Calculated properties

- Co$_{6}$FeSi$_{3}$ (P2$_{1}$/m): G0W0 from PBEsol lifetime of electrons at 2 eV by G0W0 from PBEsol 3.5 fs, inelastic mean free path of electrons at 2 eV by G0W0 from PBEsol 1.6 nm, inelastic mean free path of electrons at 5 eV by G0W0 from PBEsol 0.9 nm, lifetime of holes at 2 eV by G0W0 from PBEsol 3.4 fs, inelastic mean free path of holes at 2 eV by G0W0 from PBEsol 0.3 nm, ratio of majority to minority electrons' paths at 2 eV by G0W0 from PBEsol 5.4
- MnCo3 (P4/mmm): G0W0 from PBEsol lifetime of electrons at 2 eV by G0W0 from PBEsol 3.2 fs, inelastic mean free path of electrons at 2 eV by G0W0 from PBEsol 1.2 nm, inelastic mean free path of electrons at 5 eV by G0W0 from PBEsol 1.0 nm, lifetime of holes at 2 eV by G0W0 from PBEsol 2.9 fs, inelastic mean free path of holes at 2 eV by G0W0 from PBEsol 0.4 nm, ratio of majority to minority electrons' paths at 2 eV by G0W0 from PBEsol 18.9
- Be$_{2}$Ta$_{4}$C$_{5}$ (P-3m1), start: PBEsol: G0W0 from PBEsol lifetime of electrons at 2 eV by G0W0 from PBEsol 10.7 fs, inelastic mean free path of electrons at 2 eV by G0W0 from PBEsol 5.4 nm, lifetime of holes at 2 eV by G0W0 from PBEsol 14.0 fs, inelastic mean free path of holes at 2 eV by G0W0 from PBEsol 7.1 nm, inelastic mean free path of electrons at 5 eV by G0W0 from PBEsol 1.5 nm
- Fe2Ni (Cmcm), start: PBEsol: G0W0 from PBEsol lifetime of electrons at 2 eV by G0W0 from PBEsol 2.3 fs, inelastic mean free path of electrons at 2 eV by G0W0 from PBEsol 0.9 nm, lifetime of holes at 2 eV by G0W0 from PBEsol 2.9 fs, inelastic mean free path of holes at 2 eV by G0W0 from PBEsol 0.5 nm, inelastic mean free path of electrons at 5 eV by G0W0 from PBEsol 1.2 nm, ratio of majority to minority electrons' paths at 2 eV by G0W0 from PBEsol 31.3
- HfTaC2 (R-3m), start: PBEsol: G0W0 from PBEsol lifetime of electrons at 2 eV by G0W0 from PBEsol 10.5 fs, inelastic mean free path of electrons at 2 eV by G0W0 from PBEsol 8.1 nm, lifetime of holes at 2 eV by G0W0 from PBEsol 15.3 fs, inelastic mean free path of holes at 2 eV by G0W0 from PBEsol 11.2 nm, inelastic mean free path of electrons at 5 eV by G0W0 from PBEsol 1.9 nm
- PtFe$_{3}$ (Pm-3n): G0W0 from PBEsol lifetime of electrons at 2 eV by G0W0 from PBEsol 2.7 fs, inelastic mean free path of electrons at 2 eV by G0W0 from PBEsol 0.8 nm, inelastic mean free path of electrons at 5 eV by G0W0 from PBEsol 0.5 nm, lifetime of holes at 2 eV by G0W0 from PBEsol 3.5 fs, inelastic mean free path of holes at 2 eV by G0W0 from PBEsol 0.5 nm, ratio of majority to minority electrons' paths at 2 eV by G0W0 from PBEsol 18.8